First-principles data

wurtzite AlN (P63mc), Pd on Al's site, charge +2, spin 1/2, about Cs symmetry, nucleus: Al with 4 N at 1.87 to 1.96 Å, 3.21 Å from the atom with the most spin, mean of 2 alike by HSE06 → ²⁷Al CQ 6.37 MHz, asymmetry of the EFG tensor 0.42, local spin population from Voronoi analysis 0.002 electrons, local p-channel spin population (PAW-sphere projection) 0.001 electrons